Calculated properties

bilayer of α-In2Se3-type In2S3 (fourfold side up) on α-In2Se3-type In2S3 (fourfold side down) sliding from AbBcA BcAaB to AbBcA CaBbC stacking, site letters run upward through the stack, cations lowercase and anions uppercase by optB86b-vdW (remark: not checked against measurements; sensitive to the choice of valence shells) -> interlayer binding energy (in AbBcA BcAaB stacking) 20.11 meV/Å², peak interlayer shear stress (out of AbBcA BcAaB stacking) 411 MPa
a 6-layer stack of WS2 in AbA BcB CaC AbA BcB CaC stacking, sites lettered from the bottom, anions in capitals by r2SCAN+rVV10 (remark: not checked against measurements) -> Eb per interface 22.39 meV/Å^2
parallel H-MoTe2 homobilayer along the lateral displacement pathway from AbA BcB to AbA CaC, +2% equibiaxial strain, bottom-up stacking notation, uppercase anions by LDA (remark: not checked against measurements; the LDA lacks long-range dispersion) -> energy per unit area required to separate the layers 14.28 meV/Å^2
a parallel bilayer of WSe2 sliding from AbA BcB to AbA CaC stacking, at -2% biaxial strain, sites lettered from the bottom, anions in capitals by optB86b-vdW (remark: not checked against measurements; sensitive to the choice of valence shells) -> energy per unit area required to separate the layers 24.91 meV/Å^2, barrier height along the sliding path 14.39 meV per unit cell, area-normalized sliding barrier 1.592 meV/Å^2, peak interlayer shear stress τ_max 431 MPa
5-layer stack of MoS2 in AbA CaC AbA BcB CbC stacking, site letters run upward through the stack, cations lowercase and anions uppercase by LDA (remark: not checked against measurements; the LDA lacks long-range dispersion) -> Eb per interface 12.66 meV/Å^2
bilayer of H-WSTe (Te-W-S from the bottom) on WSe2 sliding from AbA BaB to AbA CbC stacking, stacking order: bottom → top, anions: uppercase, in-plane lattices: strained to match by rev-vdW-DF2 (remark: not checked against measurements; sensitive to the choice of valence shells) -> interlayer binding energy (BE) for the stacking sequence AbA BaB 24.31 meV/Å^2, sliding energy barrier from AbA BaB stacking 42.24 meV per unit cell, sliding energy barrier per unit area from AbA BaB stacking 4.420 meV/Å^2, lateral sliding barrier from the AbA CbC-stacked structure 0.91 meV per unit cell, maximum shear stress along the interlayer sliding path out of AbA BaB 812 MPa
4-layer stack of InSe in AbbA BccB CbbC BccB stacking, site letters run upward through the stack, cations lowercase and anions uppercase by LDA (remark: not checked against measurements; the LDA lacks long-range dispersion) -> Eb per interface 9.94 meV/Å^2
a 3-layer stack of BN in Ab Bc Ab stacking, sites lettered from the bottom, anions in capitals by LDA (remark: not checked against measurements; the LDA lacks long-range dispersion) -> Eb per interface 10.31 meV/Å^2